Calculated properties

gas-phase dissociative electron attachment e⁻ + WF6(SMe2) → WF5(SMe2)⁻ + F
functional: r2SCAN-D4//ωB97X-D3(BJ)
remark: not checked against measurements
minimum energy thermochemically required for the reaction at 0 K: 2.65 eV

reaction TaCl4(NH2)(g) + e⁻ → TaCl4⁺(g) + NH2⁻(g) + e⁻
functional: B2GP-PLYP-D3(BJ)//ωB97X-D3(BJ)
remark: not checked against measurements
minimum energy thermochemically required for the reaction at 0 K: 10.11 eV

SnCl + Br⁺ + 2e⁻ channel in the electron ionization of gas-phase SnClBr
functional: CCSD(T)//ωB97X-D3(BJ)
remark: not checked against measurements
minimum energy thermochemically required for the reaction at 0 K: 15.01 eV

gas-phase dissociative electron attachment e⁻ + Te(OH)(OiPr) → Te(OiPr)⁻ + OH
functional: PBE0-D3(BJ)//ωB97X-D3(BJ)
remark: not checked against measurements
minimum energy thermochemically required for the reaction at 0 K: 0.94 eV

reaction Co(NH2)2(g) + e⁻ → Co(NH2)⁺(g) + NH2⁻(g) + e⁻
functional: PBE0-D3(BJ)//ωB97X-D3(BJ)
remark: not checked against measurements
minimum energy thermochemically required for the reaction at 0 K: 10.18 eV

the gas-phase dissociative electron attachment e⁻ + PtCp(OH) → Pt(OH)⁻ + Cp
functional: B2GP-PLYP-D3(BJ)//ωB97X-D3(BJ)
remark: not checked against measurements
minimum energy thermochemically required for the reaction at 0 K: 1.82 eV

gas-phase dissociative ionization e⁻ + AsH2(OtBu) → AsH(OtBu) + H⁺ + 2 e⁻
functional: B2GP-PLYP-D3(BJ)//ωB97X-D3(BJ)
remark: not checked against measurements
minimum energy thermochemically required for the reaction at 0 K: 16.38 eV

gas-phase dissociative ionization e⁻ + CuCp(OH) → CuCp⁺ + OH + 2 e⁻
functional: ωB97M-V//ωB97X-D3(BJ)
remark: not checked against measurements
minimum energy thermochemically required for the reaction at 0 K: 10.34 eV

dissociative attachment process e + TaHCl2 → H + TaCl2⁻ in the gas phase
functional: ωB97M-V//ωB97X-D3(BJ)
remark: not checked against measurements; a ground state's spin is unsure
minimum energy thermochemically required for the reaction at 0 K: 1.45 eV

RuCl2 + Br⁺ + 2e⁻ channel in the electron ionization of gas-phase RuCl2Br
functional: r2SCAN-D4//ωB97X-D3(BJ)
remark: not checked against measurements
minimum energy thermochemically required for the reaction at 0 K: 14.15 eV

gas-phase ion-pair formation e⁻ + TaF5(NMe3) → TaF4(NMe3)⁺ + F⁻ + e⁻
functional: r2SCAN-D4//ωB97X-D3(BJ)
remark: not checked against measurements
minimum energy thermochemically required for the reaction at 0 K: 9.06 eV

gas-phase dissociative electron attachment e⁻ + Sn(dmamp) → Sn + dmamp⁻, dmamp: 1-dimethylamino-2-methyl-2-propoxo
functional: ωB97M-V//ωB97X-D3(BJ)
remark: not checked against measurements; an atom's spin-orbit lowering may be too small
minimum energy thermochemically required for the reaction at 0 K: 1.79 eV

gas-phase ion-pair formation e⁻ + MoO2Cl(NMe2) → MoO2(NMe2)⁺ + Cl⁻ + e⁻
functional: PBE0-D3(BJ)//ωB97X-D3(BJ)
remark: not checked against measurements
minimum energy thermochemically required for the reaction at 0 K: 8.79 eV

dissociative electron attachment to gas-phase AlBr3 yielding Br⁻ and AlBr2
functional: r2SCAN-D4//ωB97X-D3(BJ)
remark: not checked against measurements
minimum energy thermochemically required for the reaction at 0 K: 0.80 eV

the gas-phase dissociative electron attachment e⁻ + Hhfac → CF3C(OH)CHCO + CF3⁻, parent molecule: hexafluoroacetylacetone (enol)
functional: ωB97M-V//ωB97X-D3(BJ)
remark: not checked against measurements
minimum energy thermochemically required for the reaction at 0 K: 1.97 eV

the gas-phase dissociative ionization e⁻ + La(OH)3 → La(OH)2⁺ + OH + 2 e⁻
functional: ωB97M-V//ωB97X-D3(BJ)
remark: not checked against measurements
minimum energy thermochemically required for the reaction at 0 K: 10.13 eV

gas-phase dissociative ionization e⁻ + SeMe2 → SeMe⁺ + CH3 + 2 e⁻
functional: PBE0-D3(BJ)//ωB97X-D3(BJ)
remark: not checked against measurements
minimum energy thermochemically required for the reaction at 0 K: 11.41 eV

gas-phase dissociative ionization e⁻ + EtCOMe → CH3CHC(O)CH3 + H⁺ + 2 e⁻, parent molecule: 2-butanone
functional: PBE0-D3(BJ)//ωB97X-D3(BJ)
minimum energy thermochemically required for the reaction at 0 K: 17.29 eV

the gas-phase ion-pair formation e⁻ + ZrCl2(NH2)2 → ZrCl(NH2)2⁺ + Cl⁻ + e⁻
functional: CCSD(T)//ωB97X-D3(BJ)
remark: not checked against measurements
minimum energy thermochemically required for the reaction at 0 K: 8.03 eV

the gas-phase dissociative ionization e⁻ + S(O)H → SO⁺ + H + 2 e⁻
functional: r2SCAN-D4//ωB97X-D3(BJ)
remark: not checked against measurements
minimum energy thermochemically required for the reaction at 0 K: 12.99 eV

gas-phase dissociative ionization e⁻ + SnMe3(OCH2CF3) → SnMe2(OCH2CF3)⁺ + CH3 + 2 e⁻
functional: PBE0-D3(BJ)//ωB97X-D3(BJ)
remark: not checked against measurements
minimum energy thermochemically required for the reaction at 0 K: 9.42 eV

the gas-phase dissociative electron attachment e⁻ + AlPhCl2 → AlCl2⁻ + Ph
functional: r2SCAN-D4//ωB97X-D3(BJ)
remark: not checked against measurements
minimum energy thermochemically required for the reaction at 0 K: 1.63 eV

the gas-phase dissociative ionization e⁻ + MoCp(CO)2 → MoCp(CO)⁺ + CO + 2 e⁻
functional: ωB97M-V//ωB97X-D3(BJ)
remark: not checked against measurements; far from the other functionals
minimum energy thermochemically required for the reaction at 0 K: 8.30 eV

gas-phase reaction e + ZrCl2(NH2)2 → NH2⁺ + ZrCl2(NH2) + 2e
functional: ωB97M-V//ωB97X-D3(BJ)
remark: not checked against measurements
minimum energy thermochemically required for the reaction at 0 K: 15.33 eV

the gas-phase dissociative electron attachment e⁻ + ScCl2Br → ScClBr⁻ + Cl
functional: B2GP-PLYP-D3(BJ)//ωB97X-D3(BJ)
remark: not checked against measurements; spin-contaminated
minimum energy thermochemically required for the reaction at 0 K: 3.68 eV

gas-phase dissociative ionization e⁻ + BMeI → BI + CH3⁺ + 2 e⁻
functional: r2SCAN-D4//ωB97X-D3(BJ)
remark: not checked against measurements
minimum energy thermochemically required for the reaction at 0 K: 13.33 eV

the gas-phase dissociative electron attachment e⁻ + SeMeCl → SeMe + Cl⁻
functional: PBE0-D3(BJ)//ωB97X-D3(BJ)
remark: not checked against measurements
minimum energy thermochemically required for the reaction at 0 K: -0.86 eV

dissociative attachment process e + ScCl3(C2H4) → Cl + ScCl2(C2H4)⁻ in the gas phase
functional: CCSD(T)//ωB97X-D3(BJ)
remark: not checked against measurements
minimum energy thermochemically required for the reaction at 0 K: 2.59 eV

dissociative attachment process e + WF6 → F + WF5⁻ in the gas phase
functional: ωB97M-V//ωB97X-D3(BJ)
remark: not checked against measurements
minimum energy thermochemically required for the reaction at 0 K: 2.57 eV

the gas-phase dissociative ionization e⁻ + styrene → C8H7⁺ (SMILES [CH]=Cc1ccccc1) (rearranged) + H + 2 e⁻
functional: B2GP-PLYP-D3(BJ)//ωB97X-D3(BJ)
remark: this method's mean absolute error is over its lab check's limit
minimum energy thermochemically required for the reaction at 0 K: 10.94 eV

gas-phase dissociative electron attachment e⁻ + BHEt2 → BHEt⁻ + C2H5
functional: B2GP-PLYP-D3(BJ)//ωB97X-D3(BJ)
remark: not checked against measurements; a ground state's spin is unsure
minimum energy thermochemically required for the reaction at 0 K: 4.15 eV

gas-phase electron-impact dissociative ionization e + SiH(OH) → Si(OH)⁺ + H + 2e
functional: CCSD(T)//ωB97X-D3(BJ)
remark: not checked against measurements
minimum energy thermochemically required for the reaction at 0 K: 9.78 eV